{"formula": "the gas-phase reaction Cu(hfac)(cod) → Cu(cod) + hfac", "case": "cod: 1,5-cyclooctadiene, hfac: hexafluoroacetylacetonate", "xc": "a collision-limit estimate on r2SCAN-D4//PBE0-D3(BJ) with Lindemann falloff", "remark": "not checked against measurements", "log10 of an upper bound on the rate constant in s⁻¹ (300 °C, in 100 Pa of N2)": -24.8}
{"formula": "gas-phase reaction Ir(EtCp)(chd) → Ir(chd) + EtCp", "case": "chd: 1,3-cyclohexadiene", "xc": "a collision-limit estimate on CCSD(T)//PBE0-D3(BJ) with Lindemann falloff", "remark": "not checked against measurements", "log10 of an upper bound on the rate constant in s⁻¹ (300 °C, in 100 Pa of N2)": -26.8}
{"formula": "the gas-phase reaction SiF4 → SiF3 + F", "xc": "a collision-limit estimate on PBE0-D3(BJ) with Lindemann falloff", "remark": "not checked against measurements", "log10 of an upper bound on the rate constant in s⁻¹ (300 °C, in 100 Pa of N2)": -42.3}
{"formula": "the gas-phase reaction CH3CCN(CH3)CH3 → CH3N(CH3)CCCH2 + H", "xc": "a collision-limit estimate on r2SCAN-D4//PBE0-D3(BJ) with Lindemann falloff", "remark": "not checked against measurements", "log10 of an upper bound on the rate constant in s⁻¹ (300 °C, in 100 Pa of N2)": -13.6}
{"formula": "gas-phase reaction CH3NH2 → CH2NH2 + H", "xc": "a collision-limit estimate on ωB97M-V//PBE0-D3(BJ) with Lindemann falloff", "remark": "not checked against measurements", "log10 of an upper bound on the rate constant in s⁻¹ (300 °C, in 100 Pa of N2)": -19.1}
{"formula": "gas-phase reaction CH3CHCH2 → CH2CH + CH3", "xc": "a collision-limit estimate on ωB97M(2)//PBE0-D3(BJ) with Lindemann falloff", "remark": "not checked against measurements", "log10 of an upper bound on the rate constant in s⁻¹ (300 °C, in 100 Pa of N2)": -20.6}
{"formula": "gas-phase reaction Ru(CH2CHCHCH2)(CO)3 → Ru(CO)3 + CH2CHCHCH2", "xc": "a collision-limit estimate on ωB97M-V//PBE0-D3(BJ) with Lindemann falloff", "remark": "not checked against measurements", "log10 of an upper bound on the rate constant in s⁻¹ (300 °C, in 100 Pa of N2)": -4.4}
{"formula": "gas-phase reaction Al(CH3O)Cl2 → AlCl2 + CH3O", "xc": "a collision-limit estimate on PBE0-D3(BJ) with Lindemann falloff", "remark": "not checked against measurements", "log10 of an upper bound on the rate constant in s⁻¹ (300 °C, in 100 Pa of N2)": -21.6}
{"formula": "the gas-phase reaction HCl → Cl + H", "xc": "a collision-limit estimate on ωB97M(2)//PBE0-D3(BJ) with Lindemann falloff", "remark": "not checked against measurements", "log10 of an upper bound on the rate constant in s⁻¹ (300 °C, in 100 Pa of N2)": -31.8}
{"formula": "gas-phase reaction Ru(cymene)(tmm) → Ru(tmm) + cymene", "case": "cymene: p-cymene, tmm: trimethylenemethane", "xc": "a collision-limit estimate on CCSD(T)//PBE0-D3(BJ) with Lindemann falloff", "remark": "not checked against measurements", "log10 of an upper bound on the rate constant in s⁻¹ (300 °C, in 100 Pa of N2)": -10.4}
{"formula": "gas-phase reaction SiH3OC(CF3)(CHC(CF3)(O)) → SiH2OC(CF3)(CHC(CF3)(O)) + H", "xc": "a collision-limit estimate on r2SCAN-D4//PBE0-D3(BJ) with Lindemann falloff", "remark": "not checked against measurements", "log10 of an upper bound on the rate constant in s⁻¹ (300 °C, in 100 Pa of N2)": 1.7}
{"formula": "gas-phase reaction CH3CH(CH3)CH(CH3)CH3 → 2 CH3CHCH3", "xc": "a collision-limit estimate on PBE0-D3(BJ) with Lindemann falloff", "remark": "not checked against measurements", "log10 of an upper bound on the rate constant in s⁻¹ (300 °C, in 100 Pa of N2)": -8.8}
{"formula": "gas-phase reaction SiI3CH3 → CH3 + SiI3", "xc": "a collision-limit estimate on ωB97M(2)//PBE0-D3(BJ) with Lindemann falloff", "remark": "not checked against measurements", "log10 of an upper bound on the rate constant in s⁻¹ (300 °C, in 100 Pa of N2)": -14.4}
{"formula": "gas-phase reaction AlH2(Me-amd) → AlH2(CH3NC(CH3)NCH2) + H", "case": "Me-amd: N,N'-dimethylacetamidinate", "xc": "a collision-limit estimate on ωB97M-V//PBE0-D3(BJ) with Lindemann falloff", "remark": "not checked against measurements", "log10 of an upper bound on the rate constant in s⁻¹ (300 °C, in 100 Pa of N2)": -17.0}
{"formula": "gas-phase reaction CH2NCCH → CHCNCH + H", "xc": "a collision-limit estimate on ωB97M-V//PBE0-D3(BJ) with Lindemann falloff", "remark": "not checked against measurements", "log10 of an upper bound on the rate constant in s⁻¹ (300 °C, in 100 Pa of N2)": -21.2}
{"formula": "gas-phase reaction Al(N(CH3)2)2(acac) → Al(N(CH3)2)2 + acac", "case": "acac: acetylacetonate", "xc": "a collision-limit estimate on PBE0-D3(BJ) with Lindemann falloff", "remark": "not checked against measurements", "log10 of an upper bound on the rate constant in s⁻¹ (300 °C, in 100 Pa of N2)": -28.4}